{"compound": "bare amorphous InGaZnO4", "system": "O atom (bonded to C and Si, and to Ga of the surface) of intact adsorbed Si(OEt)4, coverage 0.86 per nm²", "method": "HSE06 ΔSCF on r2SCAN+rVV10 geometries", "remark": "not checked against measurements; one small patch, and a learned potential made the glass; at best metastable, as a reacted form is lower", "ΔE_B(O 1s) relative to O bound to C and Si in gaseous Si(OC₂H₅)₄ [eV]": 0.07}
{"compound": "hydroxylated α-cristobalite SiO₂(101) (single silanols, 4.9 OH/nm²)", "system": "O atom (in C2H6InO3; bonded to 2 O) of the adsorbed product of the step O-InMe2* + O3 → O-InMe(OOOMe)* (earlier: InMe3 binds at O-H and loses Me as CH4), adsorbate coverage of 0.61 per nm²", "method": "PBEsol ΔSCF on r2SCAN+rVV10 geometries", "remark": "not checked against measurements; the product may have lower forms", "core-level O 1s binding-energy shift (relative to O bonded to 2 O in gaseous O3) [eV]": -6.74}